Simulation summary

Task: estimate the ωB97M-V//r2SCAN+rVV10 result for the etch step (*O)2SiF2 + Cl2(g) → (*O)SiClF2 + *OCl (Cl2 breaking the Si-O back bond) on amorphous SiO2 surface with an F coverage of 4.1 nm⁻² (initial bond lengths at one Si site: Si–F 1.56 and 1.58 Å, Si–O 1.60 and 1.61 Å, cell area 1.45 nm²) (remark: not checked against measurements; one patch of a glass that a learned potential made; one site of one small amorphous model; the surface is metastable, as it has a lower form).
Answer: reactant adsorption energy before reaction (negative means binding) -0.38 eV, ΔE from the separated reactants to the product 1.38 eV and minimum ΔE_rxn over the sites sampled (separated reactants → product) 1.21 eV

Task: estimate the r2SCAN+rVV10 result for the etch step (*N)2(*NH)SiF + HCl(g) → (*N)(*NH)SiClF + *NH (HCl breaking the Si-N back bond (to *N)) on a-Si3N4 with 4.3 NH2/nm² and 4.3 NH/nm² (Si center, neighbors before reaction F (1.61 Å), N (1.70 Å), N (1.78 Å) and N (1.82 Å), scission of the 1.78 Å bond, 1.16 nm² cell) (remark: not checked against measurements; a proton is already shared or passed in the adsorbed state; one patch of a glass that a learned potential made; one site of one small amorphous model; the surface is metastable, as it has a lower form).
Answer: E_ads of the reactant (negative if bound) -1.14 eV

Q: What does r2SCAN+rVV10 give for the etch step *HfF3 + HF(g) → *HfF3-F + H (on 1 OH), where F is shared with Hf (HF splitting its H-F bond; once the site has reacted with 3 HF) on clean monoclinic HfO2(001) surface (1.06 nm² supercell) (remark: not checked against measurements; the surface is metastable, as it has a lower form)?
A: The reactant adsorption energy before reaction (negative means binding) is -0.67 eV and the ΔE from the separated reactants to the product is -1.44 eV.

Task: estimate the RPBE//r2SCAN+rVV10 result for the reaction AlCl3(g) → AlCl2* + Cl* (dissociative adsorption) at the two atoms of one dimer (bare Ge and bare Ge) on otherwise H-terminated Ge(001)-(2×1) (2.56 nm² supercell) (remark: not checked against measurements).
Answer: reactant adsorption energy (negative if bound) -0.90 eV and ΔE_rxn from the separated reactants to the product -0.54 eV

Task: estimate the r2SCAN+rVV10 result for the reaction SiH2Br2(g) → SiH2Br* + Br* (dissociative adsorption; SiH2Br goes to the Si rest atom and Br to the Si adatom) at an adatom and the nearest rest atom (bare Si and bare Si) on clean Si(111)-(2×2) with adatoms (1.54 nm² supercell) (remark: not checked against measurements).
Answer: reactant adsorption energy (negative if bound) -0.47 eV and ΔE_rxn from the separated reactants to the product -2.26 eV